DFT results

crystal & case & theory & remark & result \\
\hline
amorphous SiO$_2$ surface with an OH density of 4.1 nm⁻² & reaction O-H* + Ru(C6H6)(chd) → O-Ru(C6H6)(chd·H)* (Ru(C6H6)(chd) = (benzene)(1,3-cyclohexadiene)ruthenium) at a full inhibitor layer of bis(dimethylamino)dimethylsilane (bound by SiMe2(NMe2)2 + H* → SiC4H12N* + C2H7N; 2.1 per nm²), less one molecule per cell,, at a gas pressure of 10 Pa, in a 1.45 nm² simulation cell & transition-state theory on HSE06-D3(BJ)//r2SCAN+rVV10 & not checked against measurements; from a constrained structure, not a true saddle; one patch of a glass that a learned potential made; the reference layer relaxed to a lower form; the slab has a lower form; with estimated vibrations & Arrhenius activation energy at 250 °C, relative to the adsorbed state 2.00 eV; base-10 logarithm of the unimolecular rate constant from the adsorbed state in s⁻¹ at 250 °C -6.8; log10 of the rate constant of the reverse reaction in s⁻¹ at 250 °C 0.7; log10 of the forward turnover frequency in s⁻¹ at 250 °C, neglecting the reverse reaction -12.9 \\
bare Ru(0001) slab & reaction AlMe3 → AlMe2* + Me* (AlMe3 = trimethylaluminium) at a full inhibitor layer of butanethiol (bound by BuSH → C4H9S* + ½ H2; 5.7 per nm²), at a gas pressure of 10 Pa, in a 1.57 nm² simulation cell & transition-state theory on rev-vdW-DF2//r2SCAN+rVV10 & not checked against measurements; from a constrained structure, not a true saddle; the inhibitors move aside, over an unknown barrier; the top may be a constrained point on the way into the layer; with estimated vibrations & Arrhenius activation energy at 250 °C, relative to the adsorbed state 1.98 eV; base-10 logarithm of the unimolecular rate constant from the adsorbed state in s⁻¹ at 250 °C -8.2; log10 of the rate constant of the reverse reaction in s⁻¹ at 250 °C 0.8; log10 of the forward turnover frequency in s⁻¹ at 250 °C, neglecting the reverse reaction -17.3 \\
a-Si$_3$N$_4$ with 4.3 NH$_2$/nm² and 4.3 NH/nm² & reaction Ru(tmm)(CO)3 → Ru(tmm)(CO)2* + CO (Ru(tmm)(CO)3 = tricarbonyl(trimethylenemethane)ruthenium) at a full inhibitor layer of dichlorodimethylsilane (bound by SiMe2Cl2 + H* → SiC2H6Cl* + HCl; 2.6 per nm²), less one molecule per cell,, at a gas pressure of 10 Pa, in a 1.16 nm² simulation cell & transition-state theory on ωB97M-V//r2SCAN+rVV10 & not checked against measurements; an unconfirmed saddle; its edge-sharing tetrahedra may be unusually reactive; one patch of a glass that a learned potential made; the slab has a lower form; with estimated vibrations & Arrhenius activation energy at 250 °C, relative to the adsorbed state 1.71 eV; base-10 logarithm of the unimolecular rate constant from the adsorbed state in s⁻¹ at 250 °C -3.0; log10 of the rate constant of the reverse reaction in s⁻¹ at 250 °C 6.7; log10 of the reaction probability per surface collision at 250 °C -15.4 \\
bare W(110) slab & reaction C11H19O2* + H2O → Hthd + OH* at a full inhibitor layer of 2,2,6,6-tetramethyl-3,5-heptanedione (enol) (bound by Hthd → C11H19O2* + ½ H2; 1.3 per nm²), at a gas pressure of 10 Pa, in a 1.48 nm² simulation cell & transition-state theory on optB88-vdW//r2SCAN+rVV10 & r2SCAN+rVV10 missed its lab check on layers' densities and losses; a higher saddle may lie on the way & Arrhenius activation energy at 250 °C, relative to the adsorbed state 0.50 eV; base-10 logarithm of the unimolecular rate constant from the adsorbed state in s⁻¹ at 250 °C 6.5; log10 of the rate constant of the reverse reaction in s⁻¹ at 250 °C 12.4; log10 of the reaction probability per surface collision at 250 °C -19.7 \\
amorphous Al$_2$O$_3$ surface with an OH density of 7.2 nm⁻² & reaction [C6H6N]* + Mo(cht)(CO)3 → [C6H6N]Mo(cht)(CO)2* + CO (Mo(cht)(CO)3 = tricarbonyl(cycloheptatriene)molybdenum) at a full inhibitor layer of aniline (bound by aniline + OH* → C6H6N* + H2O; 4.5 per nm²), less one molecule per cell,, at a gas pressure of 10 Pa, in a 1.11 nm² simulation cell & transition-state theory on r2SCAN+rVV10 & not checked against measurements; a spectator ligand has slipped on or left its metal; from a constrained structure, not a true saddle; one patch of a glass that a learned potential made; the slab has a lower form; with estimated vibrations & Arrhenius activation energy at 250 °C, relative to the adsorbed state 2.24 eV; base-10 logarithm of the Arrhenius A factor for reaction from the adsorbed precursor state in s⁻¹ at 250 °C 11.8; base-10 logarithm of the unimolecular rate constant from the adsorbed state in s⁻¹ at 250 °C -9.7; log10 of the reaction probability per surface collision at 250 °C -21.8 \\
amorphous HfO$_2$ surface with an OH density of 6.7 nm⁻² & reaction O-H* + HfCp(NMe2)3 → O-Hf(C5H5)(NMe2)2* + HNMe2 (HfCp(NMe2)3 = (cyclopentadienyl)tris(dimethylamido)hafnium) at a full inhibitor layer of 2,2,6,6-tetramethyl-3,5-heptanedione (enol) (bound by Hthd + OH* → C11H19O2* + H2O; 1.7 per nm²), at a gas pressure of 10 Pa, in a 1.19 nm² simulation cell & transition-state theory on rev-vdW-DF2//r2SCAN+rVV10 & not checked against measurements; from a constrained structure, not a true saddle; one patch of a glass that a learned potential made; with estimated vibrations & Arrhenius activation energy at 250 °C, relative to the adsorbed state 4.50 eV; base-10 logarithm of the unimolecular rate constant from the adsorbed state in s⁻¹ at 250 °C -35.2; log10 of the reaction probability per surface collision at 250 °C -48.9 \\